Task: estimate the HSE06 hybrid DFT result for N on O's site in Mg3V2O8 (space group R-3m) (site 18h at 0.15 0.85 0.58) (remark: further charges may be stable).
Answer: E(0/-) - E_VBM 2.47 eV and E_CBM - E(0/-) 2.51 eV

Q: What does r2SCAN meta-GGA give for the (103) surface of CeIr2Si (space group I41/amd) (ending in Ce over Ir, Ce and Si)?
A: The mean tensile surface stress (τ11 + τ22)/2 is 0.3 N/m.

Task: estimate the r2SCAN meta-GGA result for the (100) facet of barium strontium oxide (BaSr₃O₄) (space group No. 221) (outermost layer Sr₂O₂, subsurface BaSrO₂, from the bulk band edges).
Answer: VBM depth below vacuum 3.55 eV

Q: What does r2SCAN+rVV10 give for a neutral Y vacancy in YGaS3 (space group Ama2) (Y-rich)?
A: The unrelaxed defect formation energy is 10.16 eV and the net magnetic moment change Δμ is 1 μ_B.

Task: estimate the HSE06 hybrid DFT result for the (10-1) facet of low-temperature monoclinic BaBiO₃ (space group No. 14) (outermost layer a half layer of O, subsurface O, from the bulk band edges).
Answer: EA 4.10 eV

Q: What does r2SCAN meta-GGA give for the (100) facet of platinum tin oxide (PtSnO₄) (space group No. 109) (outermost layer O, subsurface PtSnO₂)?
A: The WF is 6.85 eV.

Task: estimate the r2SCAN+rVV10 with HSE06 band edges result for an arsenic substitutional on tellurium (As_Te) in Nb₂SiTe₄ (space group No. 14) (site 4e at 0.38 0.52 0.62, in the growth that favours it most).
Answer: defect formation enthalpy with the Fermi energy at midgap 0.51 eV

Task: estimate the r2SCAN meta-GGA result for the (100) facet of mercury zinc oxide (Hg₂ZnO₃) (space group No. 36) (outermost layer Hg, subsurface O).
Answer: outward relaxation of surface Hg atoms relative to the slab center -0.20 angstrom

Task: estimate the r2SCAN with HSE06 band edges result for an oxygen vacancy (V_O) in Mg₆GeO₈ (space group No. 225) (site 24e at 0.23 0 0) (remark: further charges may be stable).
Answer: E(2+/+) - E_VBM 2.85 eV, E_CBM - E(2+/+) 3.33 eV, E(+/0) - E_VBM 3.42 eV and E_CBM - E(+/0) 2.77 eV

Q: What does HSE06 hybrid DFT give for the (11-20) facet of yttrium copper tin sulfide (Y₃CuSnS₇) (space group No. 173) (outermost layer Y, subsurface Y and 2 S, from the bulk band edges)?
A: The VBM depth below vacuum is 4.79 eV.

Task: estimate the r2SCAN meta-GGA result for the (010) surface of Mn2CoGe (space group Imm2) (ending in Mn2CoGe over Mn2CoGe).
Answer: surface energy σ 1.53 J m-2

Task: estimate the HSE06 hybrid DFT result for a titanium substitutional on niobium (Ti_Nb) in strontium aluminum niobium oxide (Sr₄AlNbO₈) (space group No. 14).
Answer: E(+/-) - E_VBM 1.20 eV and E_CBM - E(+/-) 3.40 eV

Task: estimate the r2SCAN with HSE06 band edges result for a barium vacancy (V_Ba) in podlesnoite (BaCa₂(CO₃)₂F₂) (remark: further charges may be stable).
Answer: E(-/2-) - E_VBM 2.22 eV and E_CBM - E(-/2-) 4.56 eV

Q: What does r2SCAN meta-GGA give for the (100) facet of cesium tungsten oxide (Cs₂WO₄) (space group No. 62) (outermost layer Cs, subsurface 3 O, W and CsO)?
A: The outward relaxation of surface Cs atoms relative to the slab center is 0.16 angstrom.

Q: What does r2SCAN meta-GGA give for a random alloy of Nb₁.₅Cr₀.₅B₃ (space group No. 63)?
A: The ΔH_mix is 41.5 meV atom⁻¹, the ΔH_mix/[x(1 − x)] is 0.554 eV per shared site, the volumetric mass density is 6.76 g cm⁻³ and the volume in excess of the Vegard's law prediction is 2.0 %.

Task: estimate the HSE06 hybrid DFT result for Sc on Zr's site next to Si on Zr's site in monoclinic ZrO2 (space group P21/c) (remark: some electrons of Sc_Zr–Si_Zr(-3) may be the host's own; some electrons of Si_Zr(-2) may be the host's own).
Answer: complex binding energy (Fermi level at the conduction band minimum, positive if bound) -0.12 eV